DFT results

## ordered PbS0.5Se0.5 in R-3m, #166, +1.5% (0001) biaxial strain, out-of-plane dimension fixed
DFT-PBE results
strain energy: 4.215 meV/atom
average in-plane stress (tensile positive): 1.573 GPa

## ordered Sn0.5Ge0.5Si2N4 in Pm, #6, -0.5% equibiaxial strain in (001)
MACE-MPA-0 (machine-learned potential) results
average volume per atom: 11.8 Å³ per atom

## SrCaRu2O6 in I-42m
DFT-PBE results
average volume per atom: 12.0 Å³ per atom

## C3GeSi4 in P-43m, #215, +1% uniaxial deformation along [111]
PW91 results
average volume per atom: 13.2 Å³ per atom